DFT results

1. potassium manganese fluoride KMnF3 in Pnma, No. 62, Mn-site Fe, 1/8 substitution: r2SCAN+rVV10 (remark: not the ground state) total spin moment per cell 39 μ_B, largest local magnetic moment (spin contribution) 4.435 μ_B
2. Y2VPO8 in I-4m2, No. 119, P-site Ge, 1/4 substitution: r2SCAN+D3(BJ) total spin moment per cell 1 μ_B, largest local magnetic moment (spin contribution) 0.151 μ_B
3. LiMgFeO3 in C2, Sn substituting for Fe, 1 in 8: r2SCAN+rVV10 total spin moment per cell 4.004 μ_B, largest local magnetic moment (spin contribution) 4.007 μ_B
4. beta-InSe in P63/mmc, Cd substituting for In, 1 in 16: LDA (remark: doubtful) total spin moment per cell 0.001 μ_B, largest local magnetic moment (spin contribution) 0.000 μ_B
5. monoclinic AlNbO4 in C2/m, No. 12, Al-site Fe, doped with 25% iron: LDA+U total spin moment per cell 5 μ_B, largest local magnetic moment (spin contribution) 4.170 μ_B
6. Ag in Fm-3m, Gd substituting for Ag, 1 in 27: PBEsol total spin moment per cell 6.985 μ_B, largest local magnetic moment (spin contribution) 6.798 μ_B
7. GaTaO4 in Cmmm, N substituting for O (next to 1 Ga and 2 Ta), 1 in 16: r2SCAN+D3(BJ)-ATM total spin moment per cell 1 μ_B, largest local magnetic moment (spin contribution) 0.660 μ_B
8. CaC2-type BaO2, Ba-site Sc, doped with 12.5% scandium: PBEsol total spin moment per cell 1 μ_B, largest local magnetic moment (spin contribution) 0.567 μ_B
9. In2Ga2SSe3 in P3m1, No. 156, neutral Ga-site vacancy (site 1 of 2), 32 atoms/cell: r2SCAN+D3(BJ) total spin moment per cell 1 μ_B, largest local magnetic moment (spin contribution) 0.100 μ_B
10. B20 FeSi, Fe-site Rh, 1/32 substitution: r2SCAN+rVV10 total spin moment per cell 33.03 μ_B, largest local magnetic moment (spin contribution) 1.812 μ_B
11. ScAs3S6 in P21/m, P substituting for S (site 2 of 6), 1 in 24: LDA (remark: doubtful: the moment doesn't fit the electron count, so bands are partly filled on this k-mesh) total spin moment per cell 0.567 μ_B, largest local magnetic moment (spin contribution) 0.270 μ_B
12. KTeOF3 in P2_1, No. 4, Te-site vanadium, 1/4 substitution: TASK total spin moment per cell 1 μ_B, largest local magnetic moment (spin contribution) 1.133 μ_B
13. Ga3BP4 in P-4m2, Sn substituting for Ga (site 2 of 2), 1 in 12: optB88-vdW (remark: doubtful) total spin moment per cell 0.023 μ_B, largest local magnetic moment (spin contribution) 0.008 μ_B
14. scandium palladium silver oxide Sc3PdAg3O8 in C2/m, No. 12, Ag-site Hg (site 2 of 2), 1/6 substitution: r²SCAN total spin moment per cell 1 μ_B, largest local magnetic moment (spin contribution) 0.317 μ_B
15. stannite Cu2CdSiTe4 in I-42m, No. 121, Cu-site Ga, 1/8 substitution: r²SCAN (remark: doubtful) total spin moment per cell 0.370 μ_B, largest local magnetic moment (spin contribution) 0.077 μ_B
16. scandium gallium aluminum nitride ScGa3Al3N7 in Cm, No. 8, neutral N-site vacancy (site 5 of 7), 42 atoms/cell: r2SCAN+rVV10 total spin moment per cell 1 μ_B, largest local magnetic moment (spin contribution) 0.103 μ_B
17. bismuth tantalum oxide Bi4Ta2O11 in P-1, No. 2, O-site P (site 4 of 11), 1/22 substitution: PBEsol total spin moment per cell 1 μ_B, largest local magnetic moment (spin contribution) 0.408 μ_B
18. MgAl2O4 in Cmcm, Mo substituting for Mg, 1 in 6: PBEsol total spin moment per cell 4 μ_B, largest local magnetic moment (spin contribution) 2.298 μ_B
19. AgAlTe2 in I-42d, Ta substituting for Al, 1 in 8: r²SCAN total spin moment per cell 2 μ_B, largest local magnetic moment (spin contribution) 1.292 μ_B
20. barium strontium calcium telluride Ba2SrCaTe4 in P2/m, No. 10, Te-site As (next to 3 Ba, 2 Ca and 1 Sr), doped with 12.5% arsenic: optPBE-vdW total spin moment per cell 0.949 μ_B, largest local magnetic moment (spin contribution) 0.272 μ_B
21. Mg2Pd9Au in P4/mmm, Ni substituting for Au, 1 in 4: PBEsol (remark: doubtful) total spin moment per cell 0.582 μ_B
22. Hf3ZrS7Se in P3m1, No. 156, neutral S-site vacancy (site 3 of 7), 36 atoms/cell: EV93 (remark: doubtful: the moment doesn't fit the electron count, so bands are partly filled on this k-mesh) total spin moment per cell 1.889 μ_B, largest local magnetic moment (spin contribution) 0.389 μ_B
23. 2H-SiC in P6_3mc, No. 186, Si-site Cu, 1/36 substitution: PBEsol (remark: doubtful: the moment doesn't fit the electron count, so bands are partly filled on this k-mesh) total spin moment per cell 1.222 μ_B, largest local magnetic moment (spin contribution) 0.255 μ_B
24. In2V2O7 in C2/m, Pb substituting for In, 12.5% Pb: r²SCAN total spin moment per cell 7 μ_B, largest local magnetic moment (spin contribution) 1.189 μ_B